{"formula": "bare TiN(100) versus amorphous Si3N4 with 4.3 NH2 and 4.3 NH per nm²", "case": "initial uptake of bis(ethylcyclopentadienyl)ruthenium after the inhibitor acetylacetone (enol) (100 Pa; a layer with a one-molecule gap in each cell wherever it stays), precursor at 10 Pa", "xc": "transition-state theory on rev-vdW-DF2//r2SCAN+rVV10 (no better than guessing on published processes)", "remark": "this method missed its lab check on sticking probabilities; first steps on ideal surfaces, not a film's selectivity; one patch of a glass that a learned potential made; the slab has a lower form; this approach missed its lab check on selectivity; uptake on Si3N4 is rough; uptake on TiN(100) is rough", "log10 of the uptake rate on TiN(100) over that on Si3N4 (150 °C)": 1.1, "log10 of the uptake rate on TiN(100) over that on Si3N4 (250 °C)": 1.0, "log10 of the uptake rate on TiN(100) over that on Si3N4 (350 °C)": 0.9}